DFT results

Calculations on Ge₃N₈Si₂Zr in R-3m, No. 166 with PET-OMat-S (machine-learned potential) yield a formation energy of -0.40 eV per atom.

With r2SCAN+SOC, we obtain for SSe₃Sn₅Te in R3m, No. 160 (remark: doubtful: it includes the strain energy of another functional's geometry) a formation energy of -0.37 eV per atom.

Calculations on AgLa₂Zn₃ in P-6m2, No. 187 with PBEsol+SOC (remark: doubtful: it includes the strain energy of another functional's geometry) yield a formation energy of -0.32 eV per atom.

With optB88-vdW, we obtain for CdHgMg₂Te₅Zn in Cm, No. 8 (remark: doubtful: it includes the strain energy of another functional's geometry) a formation energy of -0.55 eV per atom.

With r2SCAN+rVV10, we obtain for GaNi₂Pt in I-4m2, No. 119 (remark: doubtful: it includes the strain energy of another functional's geometry) a formation energy of -0.38 eV per atom.

With HSE06, we obtain for C₅Cr₄ in I4/m, No. 87 a formation energy of 0.99 eV per atom.

With SevenNet-0 (machine-learned potential), we obtain for CoRe₂Sn₃ in Cmmm, No. 65 a formation energy of 0.19 eV per atom.

Calculations on N₂NbY in R-3m, No. 166 with HSE06 yield a formation energy of -1.45 eV per atom.

With PET-OMat-S (machine-learned potential), we obtain for BaEu₄Mg in P4/mmm, No. 123 a formation energy of -0.01 eV per atom.

Calculations on InSm₂Zn in P4/mmm, No. 123 with PET-OMat-S (machine-learned potential) yield a formation energy of -0.42 eV per atom.

With r²SCAN, we obtain for AgCaH₆Rh in F-43m, No. 216 a formation energy of -0.37 eV per atom.

Calculations on Bi2STeBr2 in P3m1 with rVV10 yield a formation energy of -0.67 eV per atom.

With HSE06, we obtain for CdGa₂Sc₃ in P4/mmm, No. 123 a formation energy of -0.54 eV per atom.

As measured, SiSe2 (phase not stated) has a formation enthalpy of -177.6 kJ/mol (single crystal, 298.15 K, fluorine combustion calorimetry). With PET-OMat-S (machine-learned potential), we obtain for silicon diselenide in I4/mcm, No. 140 (remark: doubtful: it includes the strain energy of another functional's geometry) a formation energy of -0.42 eV per atom.

With PET-OMat-S (machine-learned potential), we obtain for GeS₄Se₄Si₃ in P1, No. 1 a formation energy of -0.47 eV per atom.

Calculations on BiSbSc₂ in P6₃/mmc, No. 194 with rSCAN (remark: doubtful: it includes the strain energy of another functional's geometry) yield a formation energy of -0.99 eV per atom.

With RPA@r2SCAN, we obtain for PdCu3 in I4/mmm a formation energy of -0.12 eV per atom.

Calculations on SnGe in Cmc21 with PET-OMAD-S (machine-learned potential) yield a formation energy of 0.23 eV per atom.

Calculations on Ba₂PtSi in R3m, No. 160 with SCAN (remark: doubtful: it includes the strain energy of another functional's geometry) yield a formation energy of -0.80 eV per atom.

Calculations on Cs2MgI2Br2 in I4/mmm with LDA (remark: doubtful: it includes the strain energy of another functional's geometry) yield a formation energy of -1.83 eV per atom.

With MACE-MPA-0+D3(BJ) (machine-learned potential), we obtain for HgSSeTe in C2/m, No. 12 (remark: doubtful: it relaxed to a cell whose proportions differ from the given one's by over 8%) a formation energy of -0.09 eV per atom.

With r²SCAN, we obtain for Hf₂Rh₃Ti in P4/mmm, No. 123 a formation energy of -0.84 eV per atom.

Calculations on CoCrPt₂ in P4/mmm, No. 123 with r²SCAN yield a formation energy of -0.22 eV per atom.

With LDA, we obtain for As₂Ca₄Cs₄PSb in I4mm, No. 107 a formation energy of -0.91 eV per atom.

With MS2, we obtain for Ag₂SSc₂Se₃ in C2, No. 5 (remark: doubtful: it includes the strain energy of another functional's geometry) a formation energy of -1.02 eV per atom.

Calculations on BaPtTe in P63/mmc with HSE06 (remark: doubtful: it includes the strain energy of another functional's geometry) yield a formation energy of -1.36 eV per atom.

With LDA, we obtain for Ti6GaN in R-3 (remark: doubtful: it includes the strain energy of another functional's geometry) a formation energy of -0.74 eV per atom.

Calculations on TaVGa2 in Amm2 with r2SCAN+SOC yield a formation energy of -0.17 eV per atom.

With r²SCAN, we obtain for Au₂GeSe₄Zn in I-42m, No. 121 a formation energy of -0.22 eV per atom.

With r2SCAN-L, we obtain for AlIn₃Mg₂Y₆ in I4mm, No. 107 (remark: doubtful: it includes the strain energy of another functional's geometry) a formation energy of -0.40 eV per atom.

With PBEsol, we obtain for AgAu₃Hf₂ in P4mm, No. 99 a formation energy of -0.49 eV per atom.

Calculations on MgSr2Zn in P4/mmm with r²SCAN yield a formation energy of -0.10 eV per atom.